DFT-r2SCAN gives a neutral Ti vacancy in trigonal TiSi2NbC4 (P3m1) (calculated in a cell of 32 atoms) an average outward relaxation of the first-neighbor shell around the defect of 0.132 Å and a maximum host-atom displacement of 0.137 Å. r2SCAN+D3(BJ)-ATM predicts that monoclinic HfTi3N4 (C2/m) has an average DOS within approximately ±0.4 eV of the Fermi level of 0.406 states/eV per atom. PBEsol+DMFT predicts that a rhombohedral Co3Ni2(10-11) slab (R-3m) (4.2 Å thick layer) has a maximum long-time d-shell magnetic moment in the paramagnetic phase of 1.365 Bohr magnetons, a largest equal-time local magnetic moment of any d shell of 1.791 Bohr magnetons and a quasiparticle mass renormalisation of 3.204. DFT (LDA) gives monoclinic K4AuBr2Cl (P2/m) an arithmetic mean of the Voigt and Reuss shear moduli of 8.79 GPa, a VRH Young's modulus of 23.16 GPa, a νH of 0.317, a longitudinal acoustic velocity (polycrystalline average) of 3.015 km/s, a S-wave velocity of the polycrystalline material of 1.560 km/s and a ΘD (elastic) of 164.6 K. r2SCAN+D3(BJ) predicts that a sheet of ZrNb2Te6 (C2/m) (2 layers) (remark: doubtful: the cells may differ in a second way, such as a distortion that only some of them made, so their differences needn't come from the stated change) has an average DOS within approximately ±0.2 eV of the Fermi level of 0.652 states/eV per atom. DFT-r2SCAN gives a neutral Ta vacancy in Cr3Si-type Ta3Pt (calculated in a cell of 32 atoms) an average DOS within approximately ±0.4 eV of the Fermi level of 0.785 states/eV per atom. vdW-DF predicts that a tetragonal ScFeGe(100) slab (I4/mmm) (7.8 Å thick layer) has a work function of 3.63 eV. rVV10 predicts that a sheet of SnWMoS6 (Cm) (1 layer) has an E_f of -0.50 eV/atom. DFT-PBEsol predicts that the (0001) surface of Ta2W3Mo2 (R-3m) (12.9 Å film) has a work function of 4.16 eV. DFT (LDA) predicts that Pb substituting for Ga (site 2 of 2) in Ga3AlAs2Sb2 (C2) (1 in 12) (remark: doubtful: it includes the strain energy of another functional's geometry) has an energy of substitution of 1.34 eV. r2SCAN+D3(BJ) gives orthorhombic Ni10As2TeSe3 (Amm2) a crystal density of 7.787 g cm⁻³, a mean NN distance of 2.364 Å, a lattice parameter a of 5.145 Å, a lattice constant b of 5.149 Å, a unit-cell parameter c of 17.73 Å and an average distance d_avg from Te to the 4 nearest atoms of 2.476 Å. DFT-r2SCAN gives the (11-20) surface of Ca2Mg6Y (P6/mmm) (13.6 Å film) a surface energy γ of 0.89 J/m^2. DFT-r2SCAN gives an orthorhombic Mg3PtPd(001) slab (Cmcm) (9.1 Å thick layer) a surface energy γ of 1.14 J/m^2. DFT-PBEsol gives monoclinic Ca3Hg2P4 (C2/m) a computed energy gap of 0.00 eV. DFT-PBEsol gives a hexagonal CaCuBi(10-10) slab (P-62m) (12.4 Å thick layer) a work function of 2.56 eV. DFT-HSE06 predicts that triclinic Si2GeSn (P1) has a computed maximum bandgap in the neighbourhood of the Fermi energy of 0.351 eV and a computed electronic gap between occupied and empty levels of 0.351 eV.